| formula | space group | case | functional | remark | result |
|---|---|---|---|---|---|
| AgVS$_{2}$ | P6$_{3}$/mmc, No. 194 | - | MACE-MPA-0 (machine-learned potential) | - | incompressibility 58 GPa |
| NbAg$_{7}$ | Fm$\bar{3}$m, No. 225 | - | WC | - | lowest q = 0 optical phonon frequency ν$_{opt}$ (minus sign if imaginary) 71.32 1/cm |
| LuAgMo$_{2}$O$_{8}$ | P$\bar{3}$m1, No. 164 | at 5 GPa | r²SCAN | doubtful | hole effective mass (harmonic mean over directions) 5.647 m₀ |
| ScTiRu$_{6}$B | P4$_{2}$/mmc, No. 131 | - | r²SCAN | - | volume 13.9 Å³ per atom |